Computed values

SiH3SiH2 on Si-terminated C54 TiSi2(111) with 17.6 preadsorbed Ti atoms per nm² (surface cell area 1.36 nm²) was studied in r²SCAN+rVV10//rev-vdW-DF2 (remark: the same calculation in rev-vdW-DF2 missed its lab check on clean surfaces; may include the slab's own magnetism; an adsorbate has partly split), where its ΔE_f [SiH4(g)/H2(g) reference] equals -3.04 eV and its ΔΔE_ads vs. clean surface (positive = weaker binding) equals -2.52 eV.

interstitial H in amorphous Ga2O3 (180-atom sample no. 6) was studied in HISS (remark: a learned potential made the glass; the activation energy is too high, to judge by measurements; the highest saddle's energy is only estimated), where its long-range migration barrier from the lowest-energy site, charge state +1 equals 1.75 eV.